- CrSeBr (Pmmn): rVV10 Poisson's ratio (Hill average) 0.218
- mercury zinc selenide (HgZnSe₂) (I4̄2d): HLE16 hole mass (harmonic mean over directions) 0.336 m_e
- FeRh₂Co intermetallic (I4̄m2), (100)-oriented surface, thickness t = 7.3 Å: BLYP magnetic moment 1.3 μB/atom
- ScHf3Al8 (Cm), Tl substituting for Al (site 2 of 4), 1 in 24: r2SCAN+SOC density of states within about 0.4 eV of the Fermi level 0.336 states/eV per atom
- Y₂Fe₃Al intermetallic (P6₃/mmc): HSE06 density of states within about 0.4 eV of the Fermi level 0.607 states/eV per atom, spin polarisation near the Fermi level -38.40 %, largest spin moment on one atom 3.009 μB
- LiTiTe2 (P-3m1): BEEF-vdW (remark: doubtful: it includes the strain energy of another functional's geometry) formation energy -0.8 eV/atom
- CoNiSn₄ intermetallic (R3̄m), (112̄0)-oriented surface, thickness t = 6.5 Å: r2SCAN (remark: doubtful) density of states within about 0.2 eV of the Fermi level 0.692 states/eV per atom
- TaNbMo₆ intermetallic (P4/mmm), tungsten on the niobium site (W_Nb), 1 out of 4: r2SCAN substitution energy 0.3 eV
- titanium cobalt boride (Ti₃Co₅B₂) (P4/mbm), neutral boron vacancy defect (Vac_B), 40-atom supercell: r2SCAN density of states within about 0.4 eV of the Fermi level 0.518 states/eV per atom
- MnCuGa (P-6m2), (11-20) surface, 10.2 Å film: BEEF-vdW (remark: doubtful: it includes the strain energy of another functional's geometry) surface energy 1.3 J/m2
- CSc₄Sn₂ (I4/mmm), silicon on the carbon site (Si_C), 1 out of 5: vdW-DF2 (remark: doubtful: it includes the strain energy of another functional's geometry) substitution energy 2.6 eV
- yttrium aluminum oxide (YAlO₃) (Imma): mBJ (remark: doubtful) hole mass (harmonic mean over directions) 1.206 m_e